Calculated properties

Compound, System, Method, Remark, log10 uptake rate ratio (bare Si to SiOCH) at 400 °C, log10 uptake rate ratio (bare Si to SiOCH) at 500 °C
"bare Si(100), with buckled dimers (p(2×2)) versus methylated amorphous SiO2 (a model of SiOCH), with 2.8 Si-CH3 and 1.4 OH per nm²", "initial uptake of methylsilane with no inhibitor, at 10 Pa precursor", transition-state theory on optB88-vdW//r2SCAN+rVV10 (no better than guessing on published processes), "r2SCAN+rVV10 missed its lab check on sticking probabilities; first steps on ideal surfaces, not a film's selectivity; one patch of a glass that a learned potential made; the slab may have a lower form; this approach missed its lab check on selectivity; uptake on bare Si may be too low", 9.7, 8.3